First-principles data

beta-Si3N4 (0001) (clean surface), surface N atom (bonded to 2 Si, and to Si of the adsorbate; 0.2 Å below the adsorbate-free surface's top heavy atom) beside intact adsorbed Si(OEt)4, coverage 0.67 per nm² by PBEsol ΔSCF on r2SCAN+rVV10 geometries (remark: its lab check passed, but had no case like this; the surface is metastable, as it has a lower form; partly dissociated, with a bond stretched by over 18%) -> binding energy E_b of the nitrogen 1s level with respect to the vacuum level of the surface without adsorbates (calibrated to one measured line) 403.34 eV, ΔE_B(N 1s) relative to the substrate line 0.53 eV
amine-functionalized monoclinic HfO2(001) bearing 3.8 bridging NH2 and 3.8 bridging OH groups per square nanometer, surface N atom (bonded to 2 H and Hf, and to Cl of the adsorbate; 0.5 Å above the adsorbate-free surface's top heavy atom) beside intact adsorbed Cl2, coverage 0.95 per nm² by r2SCAN ΔSCF on r2SCAN+rVV10 geometries (remark: its lab check passed, but had no case like this; the surface is metastable, as it has a lower form; at best metastable, as a reacted form is lower; a bond of the surface opens) -> binding energy E_b of the nitrogen 1s level with respect to the vacuum level of the surface without adsorbates (calibrated to one measured line) 402.92 eV
hydroxylated monoclinic ZrO2(-111), with 4.5 bridging OH per nm², N atom (bonded to 2 C and Si) of intact adsorbed SiH(NMe2)3, coverage 0.75 per nm² by PBEsol ΔSCF on r2SCAN+rVV10 geometries (remark: its lab check passed, but had no case like this; a bond of the surface opens) -> binding energy E_b of the nitrogen 1s level with respect to the vacuum level of the surface without adsorbates (calibrated to one measured line) 403.95 eV
AlN(0001), with OH on three in four of the top Al atoms and H2O on the rest, N atom (bonded to 2 C and Hf; accepting an H bond from O; one of 3 alike) of intact adsorbed Hf(NMe2)4, coverage 1.00 per nm² by r2SCAN ΔSCF on r2SCAN+rVV10 geometries (remark: its lab check passed, but had no case like this; the slab has an unscreened polarization field; the surface is metastable, as it has a lower form; the slab's own field lowers the top's lines by roughly 0.55 eV against the substrate's; at best metastable, as a reacted form is lower) -> binding energy E_b of the nitrogen 1s level with respect to the vacuum level of the surface without adsorbates (calibrated to one measured line) 402.58 eV, ΔE_B(N 1s) relative to the substrate line 0.79 eV, ΔBE_initial(N 1s) vs. substrate peak 0.26 eV
bare Ir(111), N atom (bonded to 2 C and Zr; one of 2 alike) of intact adsorbed Zr(NEtMe)4, coverage 0.63 per nm² by r2SCAN ΔSCF on r2SCAN+rVV10 geometries (remark: its lab check passed, but had no case like this) -> N 1s binding energy (referenced to the Fermi level, calibrated to one measured line) 397.31 eV
nitrided SiO2 on Si0.75Ge0.25(110) strained to the Si lattice constant, N atom (bonded to 3 Si at 1.72 to 1.75 Å; 0.0 Å from the defect's centre; 0.2 Å into the Si0.75Ge0.25 from the interface) at an N dangling bond (backed by two Si) (charge 0; spin moment 1 μB; 0.2 Å into the Si0.75Ge0.25 from the interface) in a stack by PBEsol ΔSCF on HSE06 geometries (remark: atoms' shifts narrowly missed their lab check; one small model of the interface; the mean of any spin-split line; the defect has rebonded away from its first site) -> N 1s core-level energy below the Si0.75Ge0.25 valence band maximum, with one-point calibration to experiment 397.61 eV
bare Mo(110) surface, N atom (in C2H6NSi; bonded to 2 C and Si) of reacted SiH3(NMe2) (split into C2H6NSi (on Mo) and 3 × H (on Mo)), coverage 0.89 per nm² by PBEsol ΔSCF on r2SCAN+rVV10 geometries (remark: its lab check passed, but had no case like this; other products may be lower) -> N 1s binding energy (referenced to the Fermi level, calibrated to one measured line) 398.48 eV
TiN(111) with a complete NH monolayer at the would-be N positions, surface N atom (bonded to H and 3 Ti, and to Si of the adsorbate; donating an H bond to I; 0.2 Å above the adsorbate-free surface's top heavy atom; one of 2 alike) beside reacted SiH2I2 (split into SiH2 (on N) and 2 × I (with no bond to the surface)), coverage 1.08 per nm² by PBEsol ΔSCF on r2SCAN+rVV10 geometries (remark: its lab check passed, but had no case like this; an idealized termination; other products may be lower) -> N 1s binding energy (referenced to the Fermi level, calibrated to one measured line) 397.45 eV, ΔE_B(N 1s) relative to the substrate line 0.02 eV
(2×1)-reconstructed Si(100) surface with one Si–NH2 and one Si–H per dimer, all Si–NH2 on the same side of the row, surface N atom (bonded to 2 H and Si, and to In of the adsorbate; 0.1 Å below the adsorbate-free surface's top heavy atom) beside the adsorbed product of the step N-H* + InMe3 → N-InMe2* + CH4, coverage 0.85 per nm² by PBEsol ΔSCF on r2SCAN+rVV10 geometries (remark: its lab check passed, but had no case like this; the product may have lower forms) -> binding energy E_b of the nitrogen 1s level with respect to the vacuum level of the surface without adsorbates (calibrated to one measured line) 403.26 eV
bare Cu(100) surface, N atom (bonded to N and O, and to Cu of the surface) of intact adsorbed N2O, coverage 0.99 per nm² by PBEsol ΔSCF on r2SCAN+rVV10 geometries (remark: at best metastable, as a reacted form is lower) -> N 1s binding energy (referenced to the Fermi level, calibrated to one measured line) 399.95 eV
bare GaN(10-10) surface, N atom (bonded to 2 H and N, and to Ga of the surface; donating an H bond to N; one of 2 alike) of intact adsorbed N2H4, coverage 1.01 per nm² by r2SCAN ΔSCF on r2SCAN+rVV10 geometries (remark: its lab check passed, but had no case like this) -> binding energy E_b of the nitrogen 1s level with respect to the vacuum level of the surface without adsorbates (calibrated to one measured line) 406.44 eV, ΔE_B(N 1s) relative to the substrate line 4.65 eV, ΔBE_initial(N 1s) vs. substrate peak 3.21 eV, final-state component of the N 1s CLS (referenced to the substrate line) 1.44 eV
TiN(001)/monoclinic HfO2(010)/TiN(001) capacitor, N atom (bonded to 5 Ti at 2.06 to 2.15 Å; 2.5 Å from the defect's centre; 2.1 Å into the electrode from the electrode's outer plane) at Al on Ti's site (0.4 Å outside the electrode's outer plane) in a stack by LAK ΔSCF on r2SCAN geometries (remark: atoms' shifts narrowly missed their lab check; one small model of the interface; the stack has a lower, rebuilt form) -> N 1s BE (vs. E_F, calibrated to one measured line) 396.66 eV, N 1s core-level shift (CLS) referenced to the mean binding energy within the electrode in the absence of the defect -0.31 eV
bare Ru(0001), N atom (bonded to 2 C and Zr, and to Ru of the surface; one of 2 alike) of intact adsorbed ZrCp(NMe2)3, coverage 0.99 per nm² by RPBE ΔSCF on r2SCAN+rVV10 geometries (remark: its lab check passed, but had no case like this; partly dissociated, with a bond stretched by over 18%) -> N 1s binding energy (referenced to the Fermi level, calibrated to one measured line) 398.62 eV
bare, distorted (100) surface of cubic TaN, surface N atom (bonded to 2 Ta, and to C of the adsorbate; 0.7 Å above the adsorbate-free surface's top heavy atom) beside intact adsorbed CO2, coverage 0.65 per nm² by RPBE ΔSCF on r2SCAN+rVV10 geometries (remark: its lab check passed, but had no case like this; the thin slab distorts; the surface is metastable, as it has a lower form; the slab is probably too thin, so it may be 0.4 eV off; a bond of the surface opens) -> N 1s binding energy (referenced to the Fermi level, calibrated to one measured line) 397.14 eV, ΔE_B(N 1s) relative to the substrate line -1.31 eV
dimer-reconstructed Si0.5Ge0.5(100) bearing OH on Si and H on Ge in all dimers, in an alternating left-right pattern along the row, N atom (bonded to 2 C and Hf; one of 3 alike) of intact adsorbed Hf(NMe2)4, coverage 0.82 per nm² by r2SCAN ΔSCF on r2SCAN+rVV10 geometries (remark: its lab check passed, but had no case like this; one random arrangement of the alloy; at best metastable, as a reacted form is lower) -> binding energy E_b of the nitrogen 1s level with respect to the vacuum level of the surface without adsorbates (calibrated to one measured line) 402.36 eV
TiN(001)/a-Al2O3/TiN(001) MIM structure with 5.2 added oxygen atoms per nm², N atom (bonded to 6 Ti at 2.11 to 2.27 Å; bonded to the added Ti; in the electrode's outer plane) at Ti on Al's site (2.2 Å into the amorphous Al2O3 from the electrode's outer plane) in a stack by PBEsol ΔSCF on r2SCAN geometries (remark: atoms' shifts narrowly missed their lab check; one small model of the interface; the stack has a lower, rebuilt form) -> N 1s BE (vs. E_F, calibrated to one measured line) 396.93 eV, N 1s core-level shift (CLS) referenced to the mean binding energy within the electrode in the absence of the defect -0.57 eV, initial-state contribution to the N 1s core-level shift relative to the mean line position inside the electrode without the defect -0.44 eV, N 1s CLS, final-state part (ref. electrode interior mean, no defect) -0.13 eV
α-cristobalite SiO2(101) surface with 4.9 single silanol groups per nm², N atom (in C9H17N2O3Ti; bonded to 2 C and Ti; one of 2 alike) of the adsorbed product of the step O-Ti(C5H5)(NMe2)2* + O3 → O-Ti(NMe2)2(C5H5O3)* (earlier: TiCp(NMe2)3 binds at O-H and loses NMe2 as HNMe2), coverage 0.61 per nm² by PBEsol ΔSCF on r2SCAN+rVV10 geometries (remark: its lab check passed, but had no case like this; the product may have lower forms) -> binding energy E_b of the nitrogen 1s level with respect to the vacuum level of the surface without adsorbates (calibrated to one measured line) 403.88 eV
monoclinic ZrO2(010) between TiN(001) electrodes with 5.5 more O per nm², N atom (bonded to 1 B at 1.44 Å and 5 Ti at 2.12 to 2.43 Å; bonded to the added B; in the electrode's outer plane) at interstitial B (1.2 Å outside the electrode's outer plane) in a stack by LAK ΔSCF on r2SCAN geometries (remark: atoms' shifts narrowly missed their lab check; one small model of the interface; includes a wider rearrangement of the stack) -> N 1s BE (vs. E_F, calibrated to one measured line) 397.06 eV, N 1s core-level shift (CLS) referenced to the mean binding energy within the electrode in the absence of the defect -0.05 eV
clean (010)-oriented NiSi surface (Pnma convention, b shorter than a and c), N atom (in C6H18N3Sn; bonded to 2 C and Sn, and to Si of the surface; N-C 1.49 Å, N-Sn 2.30 Å, N-surface Si 1.89 Å) of reacted Sn(NMe2)4 (split into C6H18N3Sn (on Ni and Si) and C2H6N (on Si)), coverage 0.44 per nm² by RPBE ΔSCF on r2SCAN+rVV10 geometries (remark: its lab check passed, but had no case like this; the thin slab distorts; the surface is metastable, as it has a lower form; other products may be lower) -> N 1s binding energy (referenced to the Fermi level, calibrated to one measured line) 399.42 eV
amorphous HfO2 between TaN(001) electrodes with 4.8 more O per nm², N atom (bonded to 6 Ta at 2.17 to 2.30 Å; 3.1 Å from the defect's centre; 2.2 Å into the electrode from the electrode's other outer plane) at an N vacancy (4.4 Å into the electrode from the electrode's outer plane) in a stack by LAK ΔSCF on r2SCAN geometries (remark: atoms' shifts narrowly missed their lab check; one small model of the interface; the stack has a lower, rebuilt form) -> N 1s BE (vs. E_F, calibrated to one measured line) 398.03 eV, N 1s core-level shift (CLS) referenced to the mean binding energy within the electrode in the absence of the defect 0.06 eV
orthorhombic Hf0.5Zr0.5O2(100) slab supported on non-crystalline SiO2, added N atom (bonded to 1 Zr at 1.95 Å and 2 Hf at 2.00 to 2.59 Å; 0.8 Å into the orthorhombic Hf0.5Zr0.5O2 from the interface) at an O vacancy with added N (charge -1; 0.8 Å into the orthorhombic Hf0.5Zr0.5O2 from the interface) in a stack by PBEsol ΔSCF on HSE06 geometries (remark: atoms' shifts narrowly missed their lab check; one small model of the interface; the alloy is an ordered stand-in) -> core-level N 1s binding energy (from the valence band maximum of orthorhombic Hf0.5Zr0.5O2, calibrated to one measured line) 393.13 eV
In2O3(111) (bixbyite, hydroxylated, bridging OH: 3.4 nm⁻²), N atom (in C8H25HfN4; bonded to H, 2 C and Hf; donating an H bond to O) of reacted Hf(NMe2)4 (turned into C8H25HfN4 (with H from the slab, on In and O)), coverage 0.56 per nm² by PBEsol ΔSCF on r2SCAN+rVV10 geometries (remark: its lab check passed, but had no case like this; other products may be lower) -> binding energy E_b of the nitrogen 1s level with respect to the vacuum level of the surface without adsorbates (calibrated to one measured line) 403.61 eV
adsorbate-free Ge(100) with buckled Ge-Ge dimers in a p(2×2) arrangement, N atom (in C2H6N; bonded to 2 C, and to Ge of the surface) of the adsorbed product of the step Sn(NMe2)4 → Sn(NMe2)3* + NMe2*, coverage 0.78 per nm² by r2SCAN ΔSCF on r2SCAN+rVV10 geometries (remark: its lab check passed, but had no case like this; the product may have lower forms) -> binding energy E_b of the nitrogen 1s level with respect to the vacuum level of the surface without adsorbates (calibrated to one measured line) 402.66 eV
a-SiO2 on a-InGaZnO4, added N atom (bonded to 1 Si at 1.70 Å, 2 Zn at 1.95 to 2.18 Å and 1 In at 2.15 Å; 0.2 Å into the amorphous InGaZnO4 from the interface) at an O vacancy with 2 N in place of 2 O beside it (charge +2; 1.1 Å into the amorphous InGaZnO4 from the interface) in a stack by r2SCAN ΔSCF on HSE06 geometries (remark: atoms' shifts narrowly missed their lab check; one small model of the interface; includes a wider rearrangement of the stack; an unsure alignment) -> N 1s peak position (binding energy, amorphous InGaZnO4 VBM at zero, calibrated to one experimental peak) 394.62 eV
bare Rh(111) surface, N atom (bonded to 2 C and Hf, and to Rh of the surface; one of 2 alike) of intact adsorbed HfCp(NMe2)3, coverage 1.01 per nm² by r2SCAN ΔSCF on r2SCAN+rVV10 geometries (remark: its lab check passed, but had no case like this; partly dissociated, with a bond stretched by over 18%) -> N 1s binding energy (referenced to the Fermi level, calibrated to one measured line) 398.64 eV
bare MgO(100), N atom (bonded to 2 C and Zr, and to Mg of the surface; N-C 1.46 Å, N-Zr 2.17 Å, N-surface Mg 2.29 Å; one of 2 alike) of intact adsorbed Zr(NMe2)4, coverage 0.71 per nm² by PBEsol ΔSCF on r2SCAN+rVV10 geometries (remark: its lab check passed, but had no case like this) -> binding energy E_b of the nitrogen 1s level with respect to the vacuum level of the surface without adsorbates (calibrated to one measured line) 402.48 eV
amorphous Al2O3 with 7.2 OH per nm², N atom (in C12H31MoN4; bonded to H, 2 C and Mo; donating an H bond to O) of reacted Mo(NtBu)2(NMe2)2 (turned into C12H31MoN4 (with H from the slab, on O)), coverage 0.45 per nm² by r2SCAN ΔSCF on r2SCAN+rVV10 geometries (remark: its lab check passed, but had no case like this; one small patch, and a learned potential made the glass; the surface is metastable, as it has a lower form; other products may be lower) -> binding energy E_b of the nitrogen 1s level with respect to the vacuum level of the surface without adsorbates (calibrated to one measured line) 405.04 eV
wurtzite ZnO(10-10) hydroxylated to 3.0 terminal and 3.0 bridging OH plus 3.0 adsorbed H2O per nm², N atom (in C8H25HfN4; bonded to H, 2 C and Hf; donating an H bond to O) of reacted Hf(NMe2)4 (turned into C8H25HfN4 (with H from the slab, on O)), coverage 0.75 per nm² by HSE06 ΔSCF on r2SCAN+rVV10 geometries (remark: its lab check passed, but had no case like this; other products may be lower) -> binding energy E_b of the nitrogen 1s level with respect to the vacuum level of the surface without adsorbates (calibrated to one measured line) 404.26 eV
bare NiAl(110) surface, N atom (in a molecule with no bond to the surface; bonded to 2 C and Ta; N-C 1.45 Å, N-Ta 1.97 Å) of intact adsorbed Ta(NMe2)5, coverage 1.08 per nm² by RPBE ΔSCF on r2SCAN+rVV10 geometries (remark: its lab check passed, but had no case like this; the hole is probably overscreened in this small cell; a charge-transfer final state, so the main line may lie higher) -> N 1s binding energy (referenced to the Fermi level, calibrated to one measured line) 398.79 eV
bare C54-TiSi2(001), N atom (bonded to 2 C, and to Ti of the surface; one of 2 alike) of intact adsorbed Sn(NMe2)4, coverage 0.64 per nm² by PBEsol ΔSCF on r2SCAN+rVV10 geometries (remark: its lab check passed, but had no case like this; the thin slab distorts; the surface is metastable, as it has a lower form; partly dissociated, with a bond stretched by over 18%; at best metastable, as a reacted form is lower) -> N 1s binding energy (referenced to the Fermi level, calibrated to one measured line) 398.14 eV
orthorhombic Hf0.5Zr0.5O2 capacitor with TiN(111) electrodes and an excess of 5.6 oxygen atoms per nm², N atom (bonded to 6 Ti at 2.05 to 2.11 Å; 3.0 Å from the defect's centre; 1.1 Å into the electrode from the electrode's outer plane that the polarization points towards) at F on N's site (1.0 Å into the electrode from the electrode's outer plane that the polarization points towards) in a stack by PBEsol ΔSCF on r2SCAN geometries (remark: atoms' shifts narrowly missed their lab check; one small model of the interface; the oxide has a head-to-head domain wall) -> N 1s BE (vs. E_F, calibrated to one measured line) 398.03 eV, N 1s core-level shift (CLS) referenced to the mean binding energy within the electrode in the absence of the defect 0.80 eV, initial-state contribution to the N 1s core-level shift relative to the mean line position inside the electrode without the defect 0.61 eV, N 1s CLS, final-state part (ref. electrode interior mean, no defect) 0.19 eV
non-crystalline InGaZnO4 carrying 6.9 OH per nm² of surface, N atom (in C8H23N2Si; bonded to H, 2 C and Si; donating an H bond to O) of reacted SiH2(NEt2)2 (turned into C8H23N2Si (with H from the slab, on Ga and O)), coverage 0.43 per nm² by PBEsol ΔSCF on r2SCAN+rVV10 geometries (remark: its lab check passed, but had no case like this; one small patch, and a learned potential made the glass; the surface is metastable, as it has a lower form; other products may be lower) -> binding energy E_b of the nitrogen 1s level with respect to the vacuum level of the surface without adsorbates (calibrated to one measured line) 404.46 eV